DFT results

Task: estimate the r²SCAN result for Si-site Pb impurity at the 90-degree Shockley partial dislocation in Si (Fd3̄m) (Burgers vector 1/6⟨112⟩, line along ⟨110⟩, glide plane (111), core structure: glide set, with the double-period reconstruction, one defect per 15.4 Å of line) (remark: this method missed its lab check).
Answer: binding energy to the dislocation (positive = attractive) at a Fermi level 0.07 eV above the VBM 0.62 eV and binding energy to the dislocation (positive = attractive) at a Fermi level 0.59 eV above the VBM 0.62 eV